Computed values

Compound & Symmetry & Method & Remark & Energy of mixing from CdHg3Se4 and CdHg3S4 in the P-43m structure [meV/atom] \\
\hline
CdHg3Se3S & R3m & r²SCAN+D4 & doubtful: it includes the strain energy of another functional's geometry & 3.692 \\
CdHg$_{3}$SeS$_{3}$ & R3m & hybrid DFT (HSE06) & doubtful: it includes the strain energy of another functional's geometry & 4.347 \\